DFT results

At the HSE06 level, an N vacancy with added H near the interface of Al2O3 on Al0.25Ga0.75N(0001) (1.5 Å into the Al0.25Ga0.75N from interface 1, the Ga face, (0001), of Al0.25Ga0.75N against Al2O3) (remark: one site in one model; the passivant doesn't stay bonded at the defect; includes a wider rearrangement of the stack; its depth differs with its charge; this method missed its lab check) shows a (+4/+2) charge transition level above the VBM of Al0.25Ga0.75N of 2.12 eV and a (+2/0) charge transition level above the VBM of Al0.25Ga0.75N of 2.62 eV.
According to HISS, an N vacancy near the interface of Si3N4 on the polar faces of Al0.25Ga0.75N (5.5 Å into the amorphous Si3N4 from interface 1, the metal face, (0001), of Al0.25Ga0.75N against Si3N4, at a site bonded to 3 Si) (remark: one site in one model; the defect moves or rebonds away from this site; the same calculation in HSE06 missed its lab check) has a (+1/-1) charge transition level above the VBM of Al0.25Ga0.75N of 3.00 eV.
According to HISS, aluminum on the silicon site near the interface of SiO2 on polar-face Al0.25Ga0.75N (2.4 Å into amorphous SiO2 from interface 1 (metal-polar Al0.25Ga0.75N(0001)/SiO2), site bonded to 4 O) (remark: one site in one model; the same calculation in HSE06 missed its lab check) has a (0/-1) charge transition level above the VBM of Al0.25Ga0.75N of 0.52 eV.